orthorhombic Eu3Rh8B6 (space group Fmmm) by DFT (r2SCAN) => single-crystal elastic constant C11 345 GPa, single-crystal elastic constant C12 105 GPa, single-crystal elastic constant C13 106 GPa, single-crystal elastic constant C22 285 GPa, single-crystal elastic constant C23 127 GPa, single-crystal elastic constant C33 357 GPa
C4H9NO4S (space group Pc) by r2SCAN+rVV10 => single-crystal elastic constant C11 17.1 GPa, single-crystal elastic constant C12 9.1 GPa, single-crystal elastic constant C13 12.7 GPa, single-crystal elastic constant C22 37.6 GPa, single-crystal elastic constant C23 18.4 GPa, single-crystal elastic constant C33 32.6 GPa
monoclinic BaAg8S5 (space group P2_1/m) by DFT (r2SCAN) => single-crystal elastic constant C44 12.7 GPa, single-crystal elastic constant C55 15.2 GPa, single-crystal elastic constant C66 17.9 GPa, single-crystal elastic constant C15 0.4 GPa, single-crystal elastic constant C25 -0.9 GPa, single-crystal elastic constant C35 1.9 GPa
CrFeB3 (space group Cmcm) by DFT (r2SCAN) => single-crystal elastic constant C44 228 GPa, single-crystal elastic constant C55 190 GPa, single-crystal elastic constant C66 174 GPa